[optB88-vdW on rev-vdW-DF2 geometries] pristine α-Al2O3(1-102), ordered monolayer of the sulfonic acid C12H26O3S (R-SO3H → RSO3* + H*, R = dodecyl, H* on a surface anion), grafting density 4.11 molecules/nm², 1 per simulation cell (remark: not checked against measurements): energy of reaction per attached molecule starting from the unfunctionalised substrate and the gas (negative if downhill) = -4.82 eV
[optB88-vdW on rev-vdW-DF2 geometries] clean Cu(100) single-crystal surface, ordered monolayer of the amine C10H6F17N (R-NH2 → RNH2*, R = 1H,1H,2H,2H-perfluorodecyl), grafting density 2.25 molecules/nm², 1 per simulation cell (remark: not checked against measurements): energy of reaction per attached molecule starting from the unfunctionalised substrate and the gas (negative if downhill) = -1.96 eV
[rev-vdW-DF2] clean Pt(111) single-crystal surface, ordered monolayer of the carboxylic acid C13H23F3O2 (R-COOH → RCOO* + ½ H2, R = 12,12,12-trifluorododecyl), grafting density 4.28 molecules/nm², 2 per simulation cell (remark: not checked against measurements): energy of reaction per attached molecule starting from the unfunctionalised substrate and the gas (negative if downhill) = -1.21 eV, area-normalized reaction energy with respect to the uncoated substrate and the vapor (negative values favorable) = -5.2 eV/nm², bare-substrate work function = 5.99 eV
[rev-vdW-DF2] bare AlN(10-10), ordered monolayer of the carboxylic acid C7H6O2 (R-COOH → RCOO* + H*, R = phenyl, H* on a surface anion), 4.32 molecules per nm², 2 per cell (remark: not checked against measurements): energy of reaction per attached molecule starting from the unfunctionalised substrate and the gas (negative if downhill) = -4.30 eV, area-normalized reaction energy with respect to the uncoated substrate and the vapor (negative values favorable) = -18.6 eV/nm²
[BEEF-vdW on rev-vdW-DF2 geometries] pristine tetragonal W2N (001), isostructural with β-Mo2N, ordered monolayer of the amine C4H11N (R-NH2 → RNH2*, R = butyl), grafting density 5.46 molecules/nm², 1 per simulation cell (remark: not checked against measurements; the uncoated surface has a lower, rebuilt form): energy of reaction per attached molecule starting from the unfunctionalised substrate and the gas (negative if downhill) = -1.10 eV
[optB88-vdW on rev-vdW-DF2 geometries] clean Rh(111) single-crystal surface, ordered monolayer of the phosphonic acid C11H25O3P (R-PO(OH)2 → RPO3H* + ½ H2, R = undecyl), grafting density 3.22 molecules/nm², 1 per simulation cell (remark: not checked against measurements): energy of reaction per attached molecule starting from the unfunctionalised substrate and the gas (negative if downhill) = -2.75 eV
[r2SCAN+rVV10 on rev-vdW-DF2 geometries] pristine anatase TiO2(101), ordered monolayer of the alcohol C10H5F17O (R-OH → RO* + H*, R = 1H,1H,2H,2H-perfluorodecyl, H* on a surface anion), grafting density 3.45 molecules/nm², 2 per simulation cell (remark: not checked against measurements; protons moved, so the layer isn't quite the equation's product): energy of reaction per attached molecule starting from the unfunctionalised substrate and the gas (negative if downhill) = -1.87 eV
[optB88-vdW on rev-vdW-DF2 geometries] clean rutile SnO2 (110) surface, ordered monolayer of the alcohol C10H5F17O (R-OH → RO* + H*, R = 1H,1H,2H,2H-perfluorodecyl, H* on a surface anion), grafting density 3.11 molecules/nm², 2 per simulation cell (remark: not checked against measurements; sensitive to the slab's thickness): energy of reaction per attached molecule starting from the unfunctionalised substrate and the gas (negative if downhill) = -2.87 eV
[BEEF-vdW on rev-vdW-DF2 geometries] bare W(110), ordered monolayer of the thiol C7H8S (R-SH → RS* + ½ H2, R = benzyl), 4.04 molecules per nm², 2 per cell (remark: not checked against measurements): energy of reaction per attached molecule starting from the unfunctionalised substrate and the gas (negative if downhill) = -2.07 eV
[r2SCAN+rVV10 on rev-vdW-DF2 geometries] pristine (110) face of RuO2, ordered monolayer of the amine C12H27N (R-NH2 → RNH2*, R = dodecyl), grafting density 2.55 molecules/nm², 1 per simulation cell (remark: not checked against measurements; r2SCAN+rVV10's magnetism here may be an artefact; without spin, though the layer may be magnetic): energy of reaction per attached molecule starting from the unfunctionalised substrate and the gas (negative if downhill) = -3.16 eV
[r2SCAN+rVV10 on rev-vdW-DF2 geometries] pristine (10-10) face of GaN, ordered monolayer of the phosphonic acid C11H26NO3P (R-PO(OH)2 → RPO3H* + H*, R = 11-aminoundecyl, H* on a surface anion), grafting density 4.06 molecules/nm², 2 per simulation cell (remark: not checked against measurements; protons moved, so the layer isn't quite the equation's product): energy of reaction per attached molecule starting from the unfunctionalised substrate and the gas (negative if downhill) = -5.58 eV
[BEEF-vdW on rev-vdW-DF2 geometries] clean Ta(110) single-crystal surface, ordered monolayer of the sulfonic acid C4H10O3S (R-SO3H → RSO3* + ½ H2, R = butyl), grafting density 5.21 molecules/nm², 2 per simulation cell (remark: not checked against measurements): energy of reaction per attached molecule starting from the unfunctionalised substrate and the gas (negative if downhill) = -2.16 eV, bare-substrate work function = 5.01 eV
[optB88-vdW on rev-vdW-DF2 geometries] clean rutile GeO2 (110) surface, ordered monolayer of the carboxylic acid C7H6O2 (R-COOH → RCOO* + H*, R = phenyl, H* on a surface anion), grafting density 3.74 molecules/nm², 2 per simulation cell (remark: not checked against measurements; sensitive to the slab's thickness): energy of reaction per attached molecule starting from the unfunctionalised substrate and the gas (negative if downhill) = -2.35 eV
[rev-vdW-DF2] pristine (100) face of TiN, ordered monolayer of the phosphonic acid C6H2F5O3P (R-PO(OH)2 → RPO3H* + ½ H2, R = pentafluorophenyl), grafting density 2.8 molecules/nm², 1 per simulation cell (remark: not checked against measurements): energy of reaction per attached molecule starting from the unfunctionalised substrate and the gas (negative if downhill) = -3.11 eV, area-normalized reaction energy with respect to the uncoated substrate and the vapor (negative values favorable) = -8.7 eV/nm², bare-substrate work function = 3.20 eV
[rev-vdW-DF2] clean Ru(0001) single-crystal surface, ordered monolayer of the phosphonic acid C6H6F9O3P (R-PO(OH)2 → RPO3H* + ½ H2, R = 1H,1H,2H,2H-perfluorohexyl), grafting density 2.27 molecules/nm², 1 per simulation cell (remark: not checked against measurements): energy of reaction per attached molecule starting from the unfunctionalised substrate and the gas (negative if downhill) = -2.00 eV, area-normalized reaction energy with respect to the uncoated substrate and the vapor (negative values favorable) = -4.5 eV/nm², bare-substrate work function = 5.38 eV
[r2SCAN+rVV10 on rev-vdW-DF2 geometries] clean Re(0001) single-crystal surface, ordered monolayer of the phosphonic acid C10H6F17O3P (R-PO(OH)2 → RPO3H* + ½ H2, R = 1H,1H,2H,2H-perfluorodecyl), grafting density 3.05 molecules/nm², 1 per simulation cell (remark: not checked against measurements): energy of reaction per attached molecule starting from the unfunctionalised substrate and the gas (negative if downhill) = -3.27 eV, bare-substrate work function = 5.17 eV